First-principles data

With GGA-PBE, we obtain for a neutral Zr monovacancy (V_{Zr}) in AlNZr2 MAX phase (32-site supercell) a density of states within about 0.4 eV of the Fermi energy of 0.393 states/eV per atom.
With AM05, we obtain for Ag substituting for Ru (site 2 of 3) in Ru5Ir (P-6m2) (20% Ag) (remark: doubtful: the average over energy may be far from the value at the Fermi level itself, and can even change the other way) a density of states within about 0.4 eV of the Fermi energy of 0.906 states/eV per atom.